First-principles data

compound & symmetry & method & remark & net spin moment [μ_B/atom] \\
\hline
Sc$_4$Pt$_7$Ga$_6$ & Im-3m, no. 229 & DFT (r2SCAN) & - & 0.00 \\
Hf$_2$CS MAX phase & - & DFT (r2SCAN) & - & 0.00 \\
Cs$_3$OI & P6$_3$/mmc, no. 194 & DFT (r2SCAN) & - & 0.00 \\
Na$_3$BeH$_5$ & I4/mcm, no. 140 & r2SCAN+rVV10 & - & 0.00 \\
Li2Sc(HPO4)(PO4) & P21 & DFT (r2SCAN) & - & 0.00 \\
SmTiGe & I4/mmm & DFT (r2SCAN) & 4f moments left out & 0.65 \\
Pt$_2$Bi$_3$ & P6$_3$/mmc, no. 194 & DFT (r2SCAN) & - & 0.00 \\
Li$_2$Pt$_2$H$_5$ & Imma, no. 74 & DFT (r2SCAN) & - & 0.00 \\
ZrInSn & Cmcm, no. 63 & DFT (r2SCAN) & - & 0.00 \\
YMg4Pd15 & P4/mmm & DFT (r2SCAN) & - & 0.00 \\
SrCu$_3$Ga$_2$ & Cmmm, no. 65 & DFT (r2SCAN) & - & 0.00 \\
Sr$_2$Bi & I4/mmm, no. 139 & DFT (r2SCAN) & - & 0.00 \\